compound & space group & method & remark & result \\
\hline
YCr$_2$Si$_2$ & I4/mmm, No. 139 & GGA-PBEsol & - & density of electronic states g(E) within roughly 0.2 eV on either side of the Fermi level 0.440 states/eV per atom; largest atomic spin magnetic moment 1.855 Bohr magnetons \\
SnAg$_2$SbBi$_2$ & Cm, No. 8 & PET-MAD-S 1.6 (machine-learned potential) & doubtful: it relaxed to a cell whose proportions differ from the given one's by over 8% & minimum optical phonon frequency ω$_{min}$ at the Γ point (imaginary modes negative) 32.99 cm-1 \\
As$_2$SeS$_2$O$_2$ & C2/c, No. 15 & MACE-MPA-0+D3(BJ) (machine-learned potential) & - & bulk modulus B 28 GPa \\
Co$_6$HfTiNbSi$_6$ & Fmm2, No. 42 & TM & - & calculated electronic band gap 0.0 eV \\
TlInCdGeS4 & I222 & GGA-PBEsol & - & hole effective mass (harmonic mean over directions) 0.540 m_e \\
Ca$_5$Au$_4$Tl & P4/mmm, No. 123 & MS-B86bl & - & density of electronic states g(E) within roughly 0.2 eV on either side of the Fermi level 0.617 states/eV per atom \\
MnSnGe & I4mm & rSCAN & - & formation energy from the elements 0.2 eV per atom \\
YAuZn4 & F-43m & r2SCAN+rVV10 & - & density of electronic states g(E) within roughly 0.2 eV on either side of the Fermi level 0.490 states/eV per atom \\
MgYCu$_2$ & P6$_3$/mmc, No. 194 & SevenNet-0 (machine-learned potential) & - & formation energy from the elements -0.2 eV per atom \\
Heusler TiCu$_2$Al & - & HSE03 & - & density of electronic states g(E) within roughly 0.2 eV on either side of the Fermi level 0.342 states/eV per atom; mean Fermi velocity ⟨v$_F$⟩ 6.323 10⁵ m/s \\
C14H20MnN2O10 & P-1 & optB88-vdW & - & magnetization M 0.1 μB per atom \\
SrIrGaO$_6$ & P312, No. 149 & r2SCAN meta-GGA & - & a-axis length 5.166 Å; cell length c 5.360 Å; ρ$_{calc}$ 5.971 g cm⁻³; mean NN distance 1.984 Å \\